At the a mean-field microkinetic model on optB88-vdW//rev-vdW-DF2 (worse than guessing on published processes) level, thermal (plasma-free) ALD of Mo on Mo(110), MoO$_2$F$_2$ + SiH(CH$_3$)$_3$ chemistry (doses: 10 Pa for 2 s then 100 Pa for 10 s, with 5 s purges) (remark: this model missed its lab check; some by-products' volatility is assumed; saturation is unsure, as dense layers rebuild the surface; no growth of Mo, with solid C favoured; that may be false, as this functional puts deposition too far uphill; not yet steady) shows a net Mo growth per cycle (100 °C) of 0.0090 atoms/nm².